rock-salt InP was studied in hybrid DFT (HSE06), where its theoretical band gap equals 0.00 eV. As measured, InP (phase not stated) has a band gap of 1.35 eV (direct, unstrained).
Ag1 Ba1 Er1 S3 (C2/m, #12) was studied in DFT (r2SCAN) (remark: 4f levels left out), where its theoretical band gap equals 1.26 eV.